First-principles data

Task: estimate the HSE06 result for ordered Ba0.75Sr0.25O [Pm-3m, no. 221].
Answer: calculated bandgap energy 3.46 eV

Task: estimate the HSE06 result for C20H20N2O6 [P-1, no. 2].
Answer: calculated bandgap energy 2.87 eV

Q: What does GW (G0W0 from r²SCAN) give for ordered WSe1.5S0.5 [P-6m2, no. 187]?
A: The calculated bandgap energy is 0.97 eV.

Q: What does HSE06 give for Mo2PrTlO8 [Pbcn, no. 60] (remark: 4f levels left out)?
A: The calculated bandgap energy is 4.36 eV.

Q: What does HSE06 give for Ge2S3 [Pnma, no. 62]?
A: The calculated bandgap energy is 0.99 eV.

Task: estimate the r2SCAN result for Nb3GaBa4O12 [Im-3m, no. 229].
Answer: calculated bandgap energy 0.00 eV

Task: estimate the HSE06 result for tetragonal tungsten bronze Ta5Ba3O15.
Answer: calculated bandgap energy 0.00 eV

Q: What does r2SCAN give for MgMnPt2 [Cmmm]?
A: The calculated bandgap energy is 0.00 eV.

Q: What does HSE06 give for CuMn2V3P6O24 [P1, no. 1]?
A: The calculated bandgap energy is 2.38 eV.

Q: What does HSE06 give for Bi2Sn3 [Immm, no. 71]?
A: The calculated bandgap energy is 0.00 eV.

Q: What does HSE06 give for HgAg6F8 [R-3, no. 148]?
A: The calculated bandgap energy is 1.60 eV.

Task: estimate the r2SCAN result for Sr2Rh5Sn4 [Fmmm].
Answer: calculated bandgap energy 0.00 eV

Q: What does r2SCAN give for Zr3GeB [Cmcm, no. 63]?
A: The calculated bandgap energy is 0.00 eV.

Task: estimate the HSE06 result for RbTl2ScBr6 [R-3].
Answer: calculated bandgap energy 4.20 eV

Q: What does HSE06 give for RhCuSe2 [R-3m, no. 166]?
A: The calculated bandgap energy is 0.96 eV.

Task: estimate the HSE06 result for Cr3S4 [P63/m, no. 176].
Answer: calculated bandgap energy 0.00 eV

Task: estimate the r²SCAN+rVV10 result for RbPaOCl4 [C2/m].
Answer: calculated bandgap energy 3.08 eV

Task: estimate the r2SCAN result for RbPt2S3 [R-3m].
Answer: calculated bandgap energy 1.45 eV

Q: What does HSE06 give for RbCaGaF6 [Imma]?
A: The calculated bandgap energy is 8.28 eV.

Q: What does r²SCAN+rVV10 give for PaCsSe2Cl [P21/m, no. 11]?
A: The calculated bandgap energy is 0.76 eV.

Task: estimate the HSE06 result for Mo2PuNaO8 [I-4, no. 82].
Answer: calculated bandgap energy 2.40 eV

Q: What does r2SCAN give for AlTaY [P4/nmm, no. 129]?
A: The calculated bandgap energy is 0.00 eV.

Task: estimate the r2SCAN result for Pt2RbF11 [Ibam, no. 72].
Answer: calculated bandgap energy 0.33 eV

Q: What does r2SCAN give for Pt5NbTi6 [P2/m, no. 10]?
A: The calculated bandgap energy is 0.00 eV.